Crystal; Space group; Theory; Remark; Net moment [μB per atom]
ZrNiP; I41md; r2SCAN+rVV10; -; 0.00
Ba2FeCoZn2As4; P-4m2; r²SCAN; the magnetic order is undecided; 0.20
SrTiInSi2; #127; r²SCAN; -; 0.00
La2Mg3N4; #15; r²SCAN; -; 0.00
MgZn2Be2Te5; #17; r2SCAN+rVV10; -; 0.00
CaMg(BO3)F; Pnma; r²SCAN; -; 0.00
Sc2WO5; #58; r²SCAN; -; 0.00
Ba6Si; #189; r²SCAN; -; 0.00